When B2 Zr1 (space group P6/mmm) (AlB2 structure, sheared on the (10-10) plane in the [0001] direction, all other stresses zero) is calculated with r2SCAN meta-GGA (remark: past the peak, where the crystal may have given way), the Zr-B bond length (most elongated bond of this type) under a shear strain of 27.6% is 2.796 Å.